HSE06+D3(BJ) gives C4Cl3CoO4Si in #146 a calculated energy gap of 5.43 eV.
MS-B86bl gives BaTa2Sb2O11 in Cm (on the lattice of SrTa2Sb2O11) a calculated energy gap of 2.50 eV.
PBEsol gives KAgC2N2 in R-3m (-3% uniaxial strain along [1-100]) a calculated energy gap of 3.25 eV.
vdW-DF gives Mg2CdZr in #123 a calculated energy gap of 0.00 eV.